First-principles data

crystal & symmetry & case & functional & remark & result & experiment \\
\hline
Fe₂Co₃ & I4/mmm & (001) surface, film 14.2 angstroms in thickness & PBE & - & work function Φ 4.08 eV & - \\
HfTiGe2 & Amm2 & (010) surface, 5.7 Å film & MACE-MPA-0 (machine-learned potential) & doubtful & surface energy σ 1.59 J/m^2 & - \\
CaF₂ & Fm3̄m & (111) surface, film 9.4 angstroms in thickness & PBE & - & ionisation energy 7.99 eV & CaF2 (Fm-3m): ionisation energy = 11.96 eV (printed as work function, Fermi energy plus half the gap) \\
Ni₂Ge & P6₃/mmc & Cd(Ge), 8.33% Cd-doped & SCAN & - & density of states N(E) averaged over approximately EF ± 0.4 eV 0.585 states/eV per atom & - \\
HfTiNbN3 & I4mm & (110) surface, 8.7 Å film & PBE & - & work function Φ 2.70 eV & - \\
CaF2-type CoSi₂ & - & (110) surface, film 3.8 angstroms in thickness & MACE-MPA-0 (machine-learned potential) & - & surface energy σ 1.59 J/m^2 & - \\
ScTiN₂ & P4/mmm & Pb(Sc), on 1 of 8 sublattice sites & r2SCAN & - & cell length a 3.118 Å; c 4.387 Å; average distance from the dopant site to its 6 nearest neighbors 2.260 Å; change in average atomic volume 2.454 % & - \\
t-ZrO₂ & - & (100) surface, film 9.0 angstroms in thickness & HSE06@PBE & - & computed VBM–CBM gap 4.85 eV & bulk ZrO2 (tetragonal, P42/nmc): band gap = 5.8 eV \\
GeS2 & Ibam & neutral S vacancy, under -2.4% of biaxial strain in the (001) plane, 36-atom cell & PBE0@PBE & - & computed maximum gap around the Fermi energy 2.637 eV; computed energy gap between occupied and unoccupied states 2.637 eV & undoped GeS2 (phase not stated): band gap = 3.4 eV \\
Re₂N & P6₃/mmc & Bᵢ (q = 0), N-rich limit, 24-atom supercell & MACE-MPA-0 (machine-learned potential) & - & ΔEf 1.45 eV & - \\
Rb₂SiBrI₅ & I4mm & (100) surface, film 7.9 angstroms in thickness & r2SCAN & - & electron affinity (EA) 4.95 eV & - \\
PdTiMoS₆ & Cm & - & r²SCAN+rVV10 & - & density of states N(E) averaged over approximately EF ± 0.4 eV 0.210 states/eV per atom & - \\
InGa3Se3S & P3m1 & - & PBE+D3(BJ) & - & cell length a 3.796 Å; c 15.93 Å & - \\
NbW2MoS8 & P-6m2 & neutral S-on-W antisite, 36-atom cell & r²SCAN+SOC & - & density of states N(E) averaged over approximately EF ± 0.4 eV 0.277 states/eV per atom & - \\
PtSeTe & P3m1 & Bi(Te), on 1 of 9 sublattice sites & SCAN & - & density of states N(E) averaged over approximately EF ± 0.4 eV 0.250 states/eV per atom & - \\
LaBiScAlO₆ & I4̄ & - & SevenNet-0 (machine-learned potential) & - & formation energy from the elements -2.81 eV/atom & - \\